Simulation summary

With r²SCAN, we obtain for the Fe_Ir defect (next to 6 Ir, 2 Ru and 5 Si) in RuIr3Si2 (space group Pmc2_1) (on 1 of 12 sublattice sites) a ΔE_sub of 0.52 eV.